First-principles data

1. Ti₃TeSe (#63): r²SCAN+D3(BJ) density 5.718 g/cm³, mean distance to the nearest neighbour 2.631 Å, lattice constant a 4.817 Å, lattice constant b 17.48 Å, lattice constant c 4.831 Å, mean distance from Te to its 5 nearest neighbours 2.788 Å
2. Cu₅Ag (#65): r²SCAN density 9.467 g/cm³, mean distance to the nearest neighbour 2.540 Å, lattice constant a 3.675 Å, lattice constant b 10.99 Å, lattice constant c 3.697 Å, mean distance from the Ag site to its 12 nearest neighbours 2.631 Å
3. ordered Ca₂SeBr₀.₅Cl₁.₅ (#8): r²SCAN density 2.933 g/cm³, mean distance to the nearest neighbour 2.808 Å, lattice constant a 20.23 Å, lattice constant b 4.178 Å, lattice constant c 7.236 Å, β of the conventional cell 110.9 °
4. Ti₃TaC₂N₂ (#123): r²SCAN density 7.744 g/cm³, mean distance to the nearest neighbour 2.155 Å, lattice constant a 4.329 Å, lattice constant c 4.310 Å, mean distance from the Ta site to its 6 nearest neighbours 2.161 Å
5. Bi₂Sr₂Se₇ (#74): r²SCAN density 5.624 g/cm³, mean distance to the nearest neighbour 2.889 Å, lattice constant a 11.03 Å, lattice constant b 11.24 Å, lattice constant c 10.92 Å, mean distance from the Se site to its first shell of neighbours 2.817 Å
6. NbTaMoC₃ (#164): r²SCAN density 10.30 g/cm³, mean distance to the nearest neighbour 2.210 Å, lattice constant a 3.140 Å, lattice constant c 15.32 Å, mean distance from the Mo site to its 6 nearest neighbours 2.206 Å
7. ordered Mg₀.₇₅Hg₀.₂₅Te (#6): r²SCAN density 4.754 g/cm³, mean distance to the nearest neighbour 2.803 Å, lattice constant a 7.504 Å, lattice constant b 4.600 Å, lattice constant c 7.932 Å, β of the conventional cell 90.02 °
8. Co2MnFe (P4/mmm): r²SCAN density 8.264 g/cm³, mean distance to the nearest neighbour 2.462 Å, mean distance from Fe to its 8 nearest neighbours 2.462 Å, mean distance from Mn to its 8 nearest neighbours 2.462 Å